1. HZO (HfZrO₄) in No. 7, F-on-O substitution paired with a F-on-O substitution, polar orthorhombic phase, Hf and Zr in alternate (001) planes, charge -1, spin 1/2, on the O site with 1 Hf and 2 Zr at a mean 2.11 Å and the O site with 1 Hf and 2 Zr at a mean 2.11 Å, about C1 symmetry, nucleus: Zr with 5 O at 2.17 to 2.80 Å and 2 F at 2.20 to 2.32 Å, with the most spin: DD-PBE0 on HSE06 geometries (remark: not checked against measurements; this charge is never the stable one) ⁹¹Zr quadrupole coupling constant CQ -16.5 MHz
2. monoclinic zirconia, Cl-on-O substitution paired with a Nb-on-Zr substitution, charge -1, spin 1/2, on the O site with 3 Zr at a mean 2.09 Å, about C1 symmetry, nucleus: Zr with 7 O at 2.11 to 2.31 Å, 3.02 Å from the atom with the most spin: r²SCAN on HSE06 geometries (remark: not checked against measurements) ⁹¹Zr quadrupole coupling constant CQ -9.98 MHz
3. cubic yttrium oxide in No. 206, Al-on-Y substitution paired with a Zr-on-Y substitution, charge 0, spin 1/2, on the Y site with 6 O at a mean 2.28 Å and the Y site with 6 O at a mean 2.28 Å, about C1 symmetry, nucleus: Zr with 6 O at 2.01 to 2.23 Å, part of the defect, 6.01 Å from the atom with the most spin: r²SCAN on HSE06 geometries (remark: not checked against measurements; the sign means little, as η is near 1) ⁹¹Zr quadrupole coupling constant CQ 29.3 MHz
4. α-quartz SiO2 in P3221, S on O's site next to Zr on Si's site, charge +1, spin 1/2, about C1 symmetry, nucleus: Zr with 5 O at 1.90 to 2.57 Å and 1 S at 2.75 Å, part of the defect, 2.75 Å from the atom with the most spin: HSE06 hybrid DFT ⁹¹Zr quadrupole coupling constant CQ -80.2 MHz, asymmetry parameter η 0.50, Voronoi spin population of the atom -0.011 electrons, s-projected spin magnetization within the atom's PAW sphere -0.002 electrons, d-projected spin magnetization within the atom's PAW sphere -0.006 electrons
5. zircon (ZrSiO₄), N-on-O substitution, charge +3, spin 1, about C1 symmetry, nucleus: Zr with 8 O at 2.02 to 2.71 Å, 3.68 Å from the atom with the most spin: PBEsol on HSE06 geometries (remark: this charge is never the stable one; a lower, rearranged state exists) ⁹¹Zr quadrupole coupling constant CQ -49.3 MHz, Voronoi spin population of the atom 0.009 electrons
6. polar orthorhombic hafnium oxide in No. 29, F-on-O substitution paired with a Zr-on-Hf substitution, charge 0, spin 1/2, on the O site with 3 Hf at a mean 2.10 Å, about C1 symmetry, nucleus: Zr with 6 O at 2.10 to 2.38 Å and 1 F at 2.21 Å, part of the defect and with the most spin: DD-PBE0 on HSE06 geometries (remark: not checked against measurements; the electron may be partly the host's own) ⁹¹Zr quadrupole coupling constant CQ 25.2 MHz